* 2×1-reconstructed clean Si(001), reaction Si3H8(g) → SiH(SiH3)2* + H* (dissociative adsorption; SiH(SiH3)2 goes to the Ge atom and H to the Si atom) at neighbouring atoms of two dimers in one row (bare Si and bare Ge), 2.36 nm² cell: HSE06-D3(BJ)//r2SCAN+rVV10 (remark: not checked against measurements) adsorption energy before reaction (negative if bound) -1.03 eV
* tetragonal α-cristobalite SiO₂(101) slab covered by 2.4 OSi(CH3)3 and 2.4 OH per nm², etch step (*O)Si(CH3)3 + HI(g) → (*O)SiI(CH3)2 + CH4(g) (HI replacing CH3), 1.63 nm² cell: RPBE//r2SCAN+rVV10 (remark: not checked against measurements) adsorption energy before reaction (negative if bound) 0.12 eV, reaction energy (from the separated reactants to the separated products) -0.95 eV, reaction energy (from the separated reactants to the separated products, at the best site found) -0.83 eV, reaction energy (from the separated reactants to the adsorbed products, before desorption) -0.66 eV, desorption energy of the gaseous product -0.29 eV